DFT results

crystal; symmetry; theory; remark; enthalpy of mixing ΔH_mix from the P63/mmc end members TaS2 and NbS2 [meV per atom]
TaNbS4; C2/m; PET-OMat-S (machine-learned potential); doubtful: it includes the strain energy of another functional's geometry; -1.898